KTlZn2As2 (No. 164) / GGA-PBEsol / hole conductivity effective mass (directional harmonic mean): 0.413 m_e
LaYScAlO6 (No. 146) / r²SCAN / calculated bandgap energy: 4.86 eV